DFT results

PET-MAD-S 1.6 (machine-learned potential) predicts that In2Al2BN5 (space group R3m) has a lowest Γ-point phonon frequency excluding acoustic modes (imaginary reported as negative) of 30.79 cm^-1.
DFT-PBEsol predicts that HfCoIr2Si4 (space group Pm) (+1.5% biaxial strain in the (001) plane) has an average DOS within approximately ±0.2 eV of the Fermi level of 0.357 states/eV per atom, a total energy per atom referenced to zero strain of 6.218 meV atom⁻¹ and an average in-plane stress (σxx + σyy)/2 (tensile > 0) of 4.422 GPa.